DFT-LDA run on wurtzite AlN with Hf on 6.25% of the cation sites and compensating vacancies on 2.08% of the cation sites, stress-free, one quasi-random Al44Hf3N48 cell, single domain (remark: the same calculation in r2SCAN+rVV10 missed its lab check) finished: piezoelectric strain constant d33 = 8.4 pm/V, piezoelectric strain constant d31 = -3.2 pm/V, piezoelectric strain constant d15 = -3.5 pm/V, film piezoelectric modulus d33,f under substrate clamping, along c = 6.03 pm/V
BEEF-vdW on rescaled rev-vdW-DF2 geometries run on C-substituted Mo(110) (one host atom replaced in the top layer), relaxed C position: off-site (remark: the same calculation in rev-vdW-DF2 missed its lab check on pure metals) finished: ΔE for host + CH₄(g) → host with C in place of one Mo + 2 H₂(g) + Mo(s) = 2.30 eV, segregation energy relative to the equivalent site 4.4 Å below the surface (negative if this site is favored) = -1.54 eV
PBEsol ΔSCF on r²SCAN+rVV10 geometries run on pristine ruthenium (0001) substrate, C atom (bonded to 2 H and 2 C) of intact adsorbed 3-hexyne, coverage 0.99 × 10¹⁴ cm⁻² (remark: its lab check passed, but had no case like this) finished: C 1s core-level binding energy (CLBE, Fermi-level reference, aligned to one measured peak) = 284.63 eV
r²SCAN-D4/SMD//B3LYP-D4 run on Si–N scission by H2O (aq, H₃PO₄-assisted) at corner SiF-NH of cage Si₄(NH)₆ (Si3N4 cluster model, H at other corners), 1 M etchant, 3 more waters treated explicitly, associative channel (remark: this method missed its lab check; ωB97M-V's Si-N barriers are far below those from measured etch rates) finished: activation free energy at 25 °C (largest rise from the reactants or any earlier minimum) = 21.8 kJ mol⁻¹, lg(k/s⁻¹) per bond from Eyring theory at 25 °C and c(etchant) = 1 mol/L = 9.0
DFT (PBEsol) run on Al [Fm-3m], interstitial B at the 1/2⟨110⟩ 60° dislocation, Burgers vector 1/2⟨110⟩, line along ⟨110⟩, glide plane (111), one defect per 8.5 Å of line finished: distance between B and its closest neighboring atom in the bulk = 2.13 Å, q_Löwdin(B), bulk = -1.00 e
r2SCAN meta-GGA run on monoclinic ZrO₂ [No. 14], Zrᵢ, q = +2 (remark: such values missed their lab check, which had only other elements) finished: Zr 3d EB(defective) − EB(pristine) in the initial-state picture for an atom 0.0 Å from the defect centre = -1.13 eV, Zr 3d EB(defective) − EB(pristine) in the initial-state picture for an atom 2.6 Å from the defect centre = -0.59 eV, Zr 3d EB(defective) − EB(pristine) in the initial-state picture for an atom 2.8 Å from the defect centre = 0.08 eV, Zr 3d EB(defective) − EB(pristine) in the initial-state picture for an atom 2.9 Å from the defect centre = 0.13 eV, Zr 3d EB(defective) − EB(pristine) in the initial-state picture for an atom 3.0 Å from the defect centre = 0.19 eV, Zr 3d EB(defective) − EB(pristine) in the initial-state picture for an atom 3.2 Å from the defect centre = 0.26 eV
scalar-relativistic ωB97M-V run on isolated neutral Fe–Mo atom pair, lowest-energy electronic solution found, classical scattering integral over the repulsive part of the pair potential, energy as ECM (remark: not checked against measurements) finished: momentum-transport cross section for collisions at 100 eV = 3.53 Å², momentum-transport cross section for collisions at 300 eV = 2.32 Å², momentum-transport cross section for collisions at 1000 eV = 1.35 Å², momentum-transport cross section for collisions at 3000 eV = 0.715 Å²
scalar-relativistic r²SCAN run on isolated neutral H–K atom pair, lowest electronic state found, interaction energy divided by the bare nuclear Coulomb repulsion (remark: not checked against measurements) finished: screening function of the repulsive pair potential at 1.2 Å = 0.0165, screening function of the repulsive pair potential at 1.3 Å = 0.0107, screening function of the repulsive pair potential at 1.4 Å = 0.00563, screening function of the repulsive pair potential at 1.5 Å = 0.00119, screening function of the repulsive pair potential at 1.6 Å = -0.00263, screening function of the repulsive pair potential at 1.8 Å = -0.00851
RPBE run on Ni₂ZrSi₂ [No. 139] (remark: not checked against measurements) finished: square of the intraband plasma energy along the a axis = 19.5 eV², squared Drude plasma frequency (ħω_p)² along c = 37.5 eV²
PBEsol + Boltzmann transport with a constant mean free path run on Ag₄Sc [No. 87], crystal structure from r2SCAN (remark: the same calculation in r2SCAN missed its lab check; a component's sign depends on the scattering that is assumed) finished: weak-field ordinary Hall coefficient at 295 K with the magnetic field along the a axis = 3.29 ×10⁻¹⁰ m³/C, low-field ordinary RH (295 K, H ∥ c) = 1.34 ×10⁻¹⁰ m³/C, low-field ordinary Hall constant at 295 K, averaged over field directions (positive if hole-like) = 2.64 ×10⁻¹⁰ m³/C
RPBE on rescaled PBEsol geometries run on Pt [Fm-3m], adsorbed atomic H on the (111) surface, unreconstructed, with the A step (close-packed, with a square microfacet), on the vicinal (557) surface with terraces 13.6 Å wide, one H per 8.3 Å of step, with H at the step, bonded to 2 Pt of the step's edge (remark: not checked against measurements; a single point with large forces left, so relaxing it would change the energy) finished: relative energy ΔE with respect to the most favorable terrace site = -0.16 eV
PBEsol ΔSCF on r²SCAN+rVV10 geometries run on hydroxylated monoclinic HfO2(-111), with 2.3 terminal OH and 2.3 bridging OH per nm², surface Hf atom (bonded to 6 O, and to O of the adsorbate; 1.6 Å below the adsorbate-free surface's top heavy atom; one of 2 alike) beside the adsorbed product of the step O-H* + Si(OEt)4 → O-Si(OEt)3* + EtOH, coverage 0.76 per nm² (remark: its lab check passed, but had no case like this; its calibration, in a metal, may not carry over; the product may have lower forms; less sure for a transition metal in a compound) finished: EB(Hf 4f7/2) (adsorbate-free surface E_vac = 0, calibrated to one experimental line) = 21.14 eV
ωB97X-D3(BJ) run on gaseous WH2⁻, sextet, anion of: tungsten dihydride finished: harmonic vibrational wavenumber (mode 1 of 4, in increasing order) = 152 cm-1, harmonic vibrational wavenumber (mode 2 of 4, in increasing order) = 152 cm-1, harmonic vibrational wavenumber (mode 3 of 4, in increasing order) = 1292 cm-1, harmonic vibrational wavenumber (mode 4 of 4, in increasing order) = 1552 cm-1
r²SCAN+rVV10 run on Ti(0001) with 0.8×10¹⁴ Cl/cm² on its terrace, etch step *TiCl + *Cl → TiCl2(g) (the Ti is an adatom, and takes Cl from the terrace), in-plane supercell area: 1.19 nm2 (remark: not checked against measurements; r2SCAN+rVV10's magnetism here may be an artefact; the open-shell product is less sure; the saddle may be that of another motion) finished: overall energy barrier, desorption included (largest energy rise from any state to any later state) = 4.69 eV
harmonic transition-state theory on RPBE//rev-vdW-DF2 run on *CH₃CH₂CH₂CH₃ → *CH₃CH₂CH₂CH₂ + *H on C54-TiSi₂(111) (Si-terminated) finished: log10 of the reverse rate constant in s⁻¹ at 300 °C, per site at unit coverages = 1.2, log10 of the reaction probability per incident gas molecule at 300 °C = -20.6
rev-vdW-DF2 run on F adatom on free-standing monolayer SnS (puckered) (remark: not checked against measurements) finished: E^f[D^0] with F₂(g) as the reservoir = -2.32 eV
PBEsol ΔSCF on r²SCAN+rVV10 geometries run on hydroxylated wurtzite ZnO(0001) with a bridging OH density of 5.6 × 10¹⁴ cm⁻², C atom (in C2F3O2; bonded to 3 F and C) of the adsorbed product of the step OH* + CF3COOH → O2CCF3* + H2O, coverage 0.92 × 10¹⁴ cm⁻² (remark: its lab check passed, but had no case like this; the slab has an unscreened polarization field; the slab's own field lowers the top's lines by roughly 0.2 eV against the substrate's; the product may have lower forms; less sure, as electrons probably drifted into a level that the hole pulls down) finished: EB(C 1s) (adsorbate-free surface E_vac = 0, calibrated to one experimental line) = 295.83 eV
r²SCAN+rVV10 run on (0001)-oriented α-Al₂O₃ with a hydroxylated surface, 15.3 bridge-bonded OH per nm², reaction O-H* + BCl3 → O-BCl2* + HCl (first ligand exchange), 1.37 nm² simulation cell (remark: not checked against measurements; other bonds change too) finished: energy change on going from the separated reactants to the separated products = -0.72 eV, reaction energy from separated reactants to adsorbed products, before desorption = -1.41 eV, E_des (product) = 0.69 eV
harmonic transition-state theory on RPBE//rev-vdW-DF2 run on surface reaction CuI(ads) + B(ads) → Cu(ads) + BI(ads) on Cu(111) (remark: the saddle is only one stage's, and another may be higher; DFT didn't follow the whole path) finished: log10 of the reverse rate constant in s⁻¹ at 300 °C, per site at unit coverages = 7.9
rev-vdW-DF2//r²SCAN+rVV10 run on α-cristobalite SiO₂(101) at a single-silanol coverage of 4.9 groups/nm², etch step (*O)2ZrF2 + HF(g) + H2O(g) → (*O)ZrF3···*OH + H2O(g) (HF adding across the Zr-O back bond, with H2O as the proton's relay; once the site has reacted with 1 HF; Zr in place of the reacting Si atom; the site also has a dative bond to *OH), lateral cell size: 1.63 nm² (remark: r2SCAN+rVV10 missed its lab check on barriers) finished: transition state energy ETS referenced to the free reactants = -1.47 eV
r2SCAN meta-GGA run on tetragonal perovskite TiBaO₃, Fe_Ti (remark: the perfect host is probably unstable at 0 K) finished: Fe site-projected magnetic moment inside the PAW augmentation sphere, defect charge -1 = 4.04 μ_B, Fe site-projected magnetic moment inside the PAW augmentation sphere, defect charge -2 = 3.66 μ_B
r²SCAN+rVV10//rev-vdW-DF2 run on Ru(cyclo[CCHCHCHCH])Cp adsorbed on Al-terminated RuAl(100) (remark: the same calculation in rev-vdW-DF2 missed its lab check) finished: formation energy (reference species: Ru(s), CH₄(g), H₂(g)) = 11.68 eV
ωB97M(2)//PBE0-D3(BJ) run on gas-phase reaction Si(iPr)4 → SiH(iPr)3 + propene (remark: not checked against measurements) finished: ΔH‡_298K for a single step = 366.5 kJ mol⁻¹
HSE06 hybrid DFT run on β-Ga₂O₃, As_O, 4-fold Ga-coordinated O site, mean distance 2.01 Å, total magnetic moment 1 μB for q = +4 and 0 μB for q = +3 (remark: it has rearranged away from the named sites; one charge is never the lowest (negative U); an unsure charge correction; one vibration describes it poorly; such barriers missed their lab check, and real ones can be far lower) finished: classical thermal barrier for electron capture from the 1D configuration-coordinate model, starting charge state +4 = 0.40 eV, Marcus barrier for electron capture in charge state +4 = 0.11 eV